DFT results

m-HfO<sub>2</sub>, O-site C, charge +3, spin 1/2, on the O site with 3 Hf at a mean 2.08 Å, about C1 symmetry, nucleus: O with 4 Hf at 2.07 to 2.30 Å, 4.16 Å from the atom with the most spin | r2SCAN on HSE06 geometries | ¹⁷O nuclear quadrupole coupling e²Qq/h: 0.79 MHz | Voronoi spin population of the atom: 0.015 electrons
Ti-doped InGaZnO<sub>4</sub> (R3m, 6.25% of In sites, 7.7×10²⁰ cm⁻³), crystal with Ga and Zn in separate layers, periodic array of neutral dopants, at the undoped r2SCAN lattice, no spin-orbit coupling | TASK on r2SCAN geometries (remark: not checked against measurements; dopant states pin the Fermi level, so the carrier count is an estimate) | doping-induced valence band edge shift (aligned at the host cores): 0.010 eV | unfolded weight at the valence band edge E<sub>v</sub>: 99 % | Ti-projected weight of the valence-band edge: 0.0 % | change in CBM energy due to doping, with the host atom cores as reference: 0.009 eV | unfolded spectral weight of the conduction band minimum: 98 % | Ti character at the bottom of the conduction band: 1.0 %
one In atom on free-standing monolayer 1H-MoTe2 with one Te vacancy in the upper face | RPBE on r2SCAN+rVV10 geometries (remark: the same calculation in r2SCAN+rVV10 missed its lab check) | E<sub>ads</sub> at the most favorable site, referenced to the isolated atom, positive for binding: 1.68 eV | relative energy of the permeation transition state (reference: isolated atom): 1.68 eV | ΔE<sub>min</sub> (ref. adatom on pristine sheet): -1.08 eV | energy at the top of the pass-through path measured from the adatom state on the pristine monolayer: 2.28 eV
wurtzite CdS (No. 186), S-site Sn | r2SCAN+rVV10 with HSE06 band edges | acceptor ionization energy (0/-1): 1.87 eV | (0/-1) CTL below the CBM: 0.36 eV